DFT results

* InP (F-43m), Sn on In's site at the P core of the 30° Shockley partial, Burgers vector 1/6⟨112⟩, line along ⟨110⟩, glide plane (111), core structure: glide set, with its core atoms paired along the line, one defect per 16.7 Å of line: DFT-r2SCAN (remark: this method missed its lab check in Si; includes the potential of a charged line, which depends on the cell) Eb to the dislocation (Eb > 0 attractive), EF − E_VBM = 0.49 eV 0.02 eV, Eb to the dislocation (Eb > 0 attractive), EF − E_VBM = 0.99 eV 0.52 eV
* ZnO (P63mc), Na_i at a perfect screw dislocation on the basal plane, Burgers vector 1/3⟨11-20⟩, line along ⟨11-20⟩, core structure: shuffle set, in the middle of a six-membered ring, one defect per 12.9 Å of line: DFT-r2SCAN (remark: this method missed its lab check in Si) Eb to the dislocation (Eb > 0 attractive), EF − E_VBM = 0.01 eV 0.31 eV, Eb to the dislocation (Eb > 0 attractive), EF − E_VBM = 1.19 eV 0.31 eV